Crystal & Method & Remark & Result \\
\hline
ytterbium deposited on 4H-SiC(0001) & r2SCAN with HSE06 band edges & this method failed its lab check & E$_c$ − E$_F$ at the interface 1.14 eV; E$_F$ − E$_v$ at the interface 1.99 eV \\
interface between bismuth(0001) and barium tungstate (001) & r2SCAN+rVV10 with HSE06 band edges & - & E$_c$ − E$_F$ at the interface 2.55 eV \\
Ca$_5$Si$_3$ deposited on germanium(111) & r2SCAN with HSE06 band edges & - & E$_c$ − E$_F$ at the interface 0.56 eV; E$_F$ − E$_v$ at the interface 0.09 eV \\
interface between niobium(110) and lanthanum oxybromide (001) & r2SCAN+rVV10 with HSE06 band edges & - & E$_c$ − E$_F$ at the interface 1.15 eV \\